{"formula": "gaseous Sn(OH)(iPr-amd)", "case": "name: (N,N'-diisopropylacetamidinato)(hydroxo)tin", "xc": "G0W0@ωB97X-D3(BJ)//ωB97X-D3(BJ)", "remark": "not checked against measurements", "ionisation energy of occupied level 2, counted from the highest, degenerate levels grouped [eV]": 10.0, "ionisation energy of occupied level 3, counted from the highest, degenerate levels grouped [eV]": 10.3, "ionisation energy of occupied level 4, counted from the highest, degenerate levels grouped [eV]": 11.1, "ionisation energy of occupied level 5, counted from the highest, degenerate levels grouped [eV]": 11.6, "ionisation energy of occupied level 6, counted from the highest, degenerate levels grouped [eV]": 12.3, "ionisation energy of occupied level 7, counted from the highest, degenerate levels grouped [eV]": 12.5}
{"formula": "gaseous AlMe(OH2)", "case": "name: aqua(methyl)aluminium", "xc": "G0W0@ωB97X-D3(BJ)//ωB97X-D3(BJ)", "remark": "not checked against measurements", "ionisation energy of occupied level 2, counted from the highest, degenerate levels grouped [eV]": 11.1, "ionisation energy of occupied level 3, counted from the highest, degenerate levels grouped [eV]": 13.3, "ionisation energy of occupied level 4, counted from the highest, degenerate levels grouped [eV]": 14.4, "ionisation energy of occupied level 5, counted from the highest, degenerate levels grouped [eV]": 17.0, "ionisation energy of occupied level 6, counted from the highest, degenerate levels grouped [eV]": 20.5, "ionisation energy of occupied level 7, counted from the highest, degenerate levels grouped [eV]": 21.4}
{"formula": "gaseous Sb(SiMe3)3", "case": "name: tris(trimethylsilyl)antimony", "xc": "G0W0@ωB97X-D3(BJ)//ωB97X-D3(BJ)", "remark": "not checked against measurements", "ionisation energy of occupied level 2, counted from the highest, degenerate levels grouped [eV]": 8.8, "ionisation energy of occupied level 3, counted from the highest, degenerate levels grouped [eV]": 10.8, "ionisation energy of occupied level 4, counted from the highest, degenerate levels grouped [eV]": 11.0, "ionisation energy of occupied level 5, counted from the highest, degenerate levels grouped [eV]": 13.5, "ionisation energy of occupied level 6, counted from the highest, degenerate levels grouped [eV]": 13.7, "ionisation energy of occupied level 7, counted from the highest, degenerate levels grouped [eV]": 14.1}
{"formula": "gaseous AlMe2(OiPr)", "case": "name: isopropoxodimethylaluminium (DMAI)", "xc": "G0W0@ωB97X-D3(BJ)//ωB97X-D3(BJ)", "remark": "not checked against measurements", "ionisation energy of occupied level 2, counted from the highest, degenerate levels grouped [eV]": 10.3, "ionisation energy of occupied level 3, counted from the highest, degenerate levels grouped [eV]": 10.7, "ionisation energy of occupied level 4, counted from the highest, degenerate levels grouped [eV]": 12.1, "ionisation energy of occupied level 5, counted from the highest, degenerate levels grouped [eV]": 12.7, "ionisation energy of occupied level 6, counted from the highest, degenerate levels grouped [eV]": 13.0, "ionisation energy of occupied level 7, counted from the highest, degenerate levels grouped [eV]": 13.7}